Calculated properties

Calculations on Rb2LaSbSe4 [Cm] with r²SCAN yield a net magnetic moment μ of 0.00 μB per atom. Calculations on SrLaFeGeO6 [Cm] with r²SCAN+U yield a D_calc of 6.43 g/cm³. Calculations on NbGaSi [P3212] with r²SCAN yield a V/N of 15.6 Å³ per atom. With r²SCAN+rVV10, we obtain for NaNi3GeS2 [R-3m] (remark: the magnetic order is undecided) a site magnetic moment (max.) of 0.37 μ_B, a saturation magnetization of 0.00 T, a magnitude of the spin polarisation P at the Fermi energy of 0.0 % and an energetic preference for ferromagnetism over the lowest-lying alternative ordering of -1 meV per magnetic atom. Calculations on RhTeCl [P6_3mc] with r²SCAN+rVV10 yield a V/N of 23.2 Å³ per atom. With r²SCAN+rVV10, we obtain for K2SrPb [P6_3/mmc] a ΔEf of -0.31 eV/atom. With r²SCAN, we obtain for RhSbP [P2_1/c] a ΔEf of -0.49 eV/atom. Calculations on Li2NbN2 [P-3m1] with a learned potential, on a structure that the potential relaxed and DFT didn't yield a volume of the MLFF-optimized structure without DFT optimization of 9.17 Å³ per atom, a MLIP formation energy (MLIP-relaxed structure, no DFT relaxation) of -0.891 eV/atom and a MLP-predicted formation energy with respect to competing phases for a structure relaxed by the MLP only, without DFT of 110 meV/atom.